We ran LAK on r2SCAN geometries on an O atom (bonded to 1 In, 1 Ga and 1 Zn; 3.49 Å from the defect) at an O vacancy with one H 3.6 Å away (charge -1; as H on metal; the missing O was bonded to 3 In; the metals nearest to the vacant site are Ga at 1.7 Å, In at 1.7 Å, In at 2.3 Å, In at 3.1 Å and In at 3.1 Å) in In-Ga-Zn oxide (amorphous, 3:1:1 metal atomic ratio) (remark: such values missed their lab check; a learned potential made the glass; it may ionize in a larger cell; metals trap two of the electrons, and in HSE06 such forms are almost never as stable as charge +1) and found that its ¹⁷O quadrupolar coupling constant C_Q is 4.75 MHz. We ran LAK on r2SCAN geometries on an O atom (bonded to 1 Ga and 3 Zn; 2.52 Å from the defect) at interstitial H (charge -1; as H on metal; nearest metals Zn at 1.7 Å, In at 1.8 Å, Zn at 2.7 Å, Zn at 2.8 Å and Zn at 3.0 Å) in In-Ga-Zn oxide (amorphous, 2:1:3 metal atomic ratio) (remark: such values missed their lab check; a learned potential made the glass; usually not the lowest form at this charge; includes a lasting rearrangement of the glass; the sign means little, as η is near 1) and found that its ¹⁷O quadrupolar coupling constant C_Q is 1.98 MHz. When an O atom (bonded to 3 Ga at 1.84 to 1.87 Å) in amorphous Ga<sub>2</sub>O<sub>3</sub> (defect-free, melt-quenched sample 8) is calculated with r²SCAN (remark: such values missed their lab check; a learned potential made the glass), the ¹⁷O quadrupolar coupling constant C_Q is 4.00 MHz and the quadrupolar asymmetry parameter η<sub>Q</sub> is 0.21. We ran HSE06 on r2SCAN geometries on an O atom (bonded to 2 In and 2 Zn at 1.95 to 2.18 Å) in a-In-Zn-O (cation ratio In:Zn = 1:3) (defect-free, melt-quenched sample 7) (remark: such values missed their lab check; a learned potential made the glass) and found that its ¹⁷O quadrupolar coupling constant C_Q is 3.90 MHz. We ran HSE06 on r2SCAN geometries on an O atom (bonded to 3 In; 3.34 Å from the defect) at interstitial H (charge +1; as a hydroxyl; nearest metals Ga at 2.5 Å, In at 2.7 Å, Zn at 2.8 Å, Ga at 3.1 Å and In at 3.1 Å) in amorphous In-Ga-Zn oxide (In:Ga:Zn = 3:2:1) (remark: such values missed their lab check; a learned potential made the glass; includes a lasting rearrangement of the glass) and found that its ¹⁷O quadrupolar coupling constant C_Q is 3.93 MHz. We ran r²SCAN on an O atom (bonded to 3 In and 1 Zn at 2.07 to 2.25 Å) in a-In-Zn-O (cation ratio In:Zn = 2:1) (defect-free, melt-quenched sample 3) (remark: such values missed their lab check; a learned potential made the glass) and found that its ¹⁷O quadrupolar coupling constant C_Q is -2.29 MHz and its quadrupolar asymmetry parameter η<sub>Q</sub> is 0.34. When an O atom (bonded to 1 In and 2 Zn; 3.78 Å from the defect) at interstitial H (charge +1; as a hydroxyl; nearest metals Zn at 2.4 Å, Zn at 2.5 Å, Zn at 2.5 Å, Zn at 2.6 Å and Zn at 2.6 Å) in a-In-Zn-O (cation ratio In:Zn = 1:5) is calculated with LAK on r2SCAN geometries (remark: such values missed their lab check; a learned potential made the glass; includes a lasting rearrangement of the glass), the ¹⁷O quadrupolar coupling constant C_Q is 3.19 MHz. We ran HSE06 on r2SCAN geometries on an O atom (bonded to 2 Ga and 1 Zn; 2.95 Å from the defect) at an O vacancy (charge +2; the missing O was bonded to 3 Ga; nearest metals Ga at 2.3 Å, Ga at 2.4 Å, Ga at 2.7 Å, Zn at 2.9 Å and Ga at 3.1 Å) in a-Ga-Zn-O (cation ratio Ga:Zn = 2:1) (remark: such values missed their lab check; a learned potential made the glass; includes a lasting rearrangement of the glass) and found that its ¹⁷O quadrupolar coupling constant C_Q is 5.64 MHz. When an O atom (bonded to 2 In and 1 Ga; 3.02 Å from the defect) at an O vacancy holding one H (charge +1; as H on metal; the missing O was bonded to 3 Ga; nearest metals Ga at 1.9 Å, Ga at 1.9 Å, Ga at 2.6 Å, In at 3.2 Å and Ga at 3.3 Å) in amorphous In-Ga oxide (In:Ga = 1:2) is calculated with r²SCAN (remark: such values missed their lab check; a learned potential made the glass), the ¹⁷O quadrupolar coupling constant C_Q is 5.54 MHz and the quadrupolar asymmetry parameter η<sub>Q</sub> is 0.17. When an O atom (bonded to 2 Ga and 1 Zn; to 3 Ga and 1 Zn without the defect; 3.29 Å from the defect) at interstitial H (charge -1; as H on metal; nearest metals Zn at 1.6 Å, Ga at 1.7 Å, Ga at 3.2 Å, Ga at 3.5 Å and Zn at 3.6 Å) in In-Ga-Zn oxide (amorphous, 2:3:1 metal atomic ratio) is calculated with HSE06 on r2SCAN geometries (remark: such values missed their lab check; a learned potential made the glass; usually not the lowest form at this charge; the sign means little, as η is near 1), the ¹⁷O quadrupolar coupling constant C_Q is 3.88 MHz. When an O atom (bonded to 1 In, 1 Ga and 1 Zn at 1.82 to 2.06 Å) in amorphous In-Ga-Zn oxide (In:Ga:Zn = 1:1:2) (defect-free, quenched sample 7) is calculated with HSE06 on r2SCAN geometries (remark: such values missed their lab check; a learned potential made the glass), the ¹⁷O quadrupolar coupling constant C_Q is 5.23 MHz. When an O atom (bonded to 3 Ga at 1.80 to 1.89 Å) in a-In-Ga-O (cation ratio In:Ga = 1:5) (defect-free, melt-quenched sample 8) is calculated with HSE06 on r2SCAN geometries (remark: such values missed their lab check; a learned potential made the glass), the ¹⁷O quadrupolar coupling constant C_Q is 4.91 MHz. We ran HSE06 on r2SCAN geometries on an O atom (bonded to 2 Ga and 1 Zn at 1.83 to 2.05 Å) (the higher in coupling of 2 such) in amorphous Ga-Zn oxide (Ga:Zn = 1:1) (defect-free, quenched sample 5) (remark: such values missed their lab check; a learned potential made the glass) and found that its ¹⁷O quadrupolar coupling constant C_Q is 6.62 MHz. When an O atom (bonded to 3 Ga; 2.56 Å from the defect) at an O vacancy holding one H (charge +1; as H on metal; the missing O was bonded to 1 In, 1 Ga and 1 Zn; nearest metals Ga at 2.1 Å, Zn at 2.1 Å, In at 2.7 Å, Ga at 2.7 Å and Zn at 3.1 Å) in In-Ga-Zn oxide (amorphous, 1:4:1 metal atomic ratio) is calculated with HSE06 on r2SCAN geometries (remark: such values missed their lab check; a learned potential made the glass), the ¹⁷O quadrupolar coupling constant C_Q is 4.23 MHz. When an O atom (neighbours Ga at 1.84 Å (which has 4 O), Zn at 1.97 Å (4 O), In at 2.08 Å (3 O); 2.93 Å from the defect) at an O vacancy with one H 3.5 Å away (charge -1; as H on metal; the missing O was bonded to 1 In and 3 Zn; the metals nearest to the vacant site are In at 1.6 Å, In at 1.8 Å, Zn at 2.0 Å, Zn at 3.6 Å and In at 3.9 Å) in amorphous InGaZnO4 (cooled at 270 K/ps) is calculated with r²SCAN (remark: such values missed their lab check; a learned potential made the glass; metals trap two of the electrons, and in HSE06 such forms are almost never as stable as charge +1; includes a lasting rearrangement of the glass), the ¹⁷O quadrupolar coupling constant C_Q is 5.02 MHz and the quadrupolar asymmetry parameter η<sub>Q</sub> is 0.53. When an O atom (bonded to 4 In; to 3 In without the defect; 2.60 Å from the defect) at an O vacancy holding one H (charge -1; as H on metal; the missing O was bonded to 2 In and 1 Ga; nearest metals Ga at 1.6 Å, In at 1.9 Å, In at 2.4 Å, In at 3.1 Å and Ga at 3.1 Å) in amorphous In-Ga oxide (In:Ga = 2:1) is calculated with r²SCAN (remark: such values missed their lab check; a learned potential made the glass; metals trap two of the electrons, and in HSE06 such forms are almost never as stable as charge +1), the ¹⁷O quadrupolar coupling constant C_Q is 5.18 MHz and the quadrupolar asymmetry parameter η<sub>Q</sub> is 0.32.